Calculated properties

According to r2SCAN, PbCuF4 (space group C2/m) has a hole mass (harmonic mean over directions) of 1.666 m_e and a largest spin moment on one atom of 0.747 μB.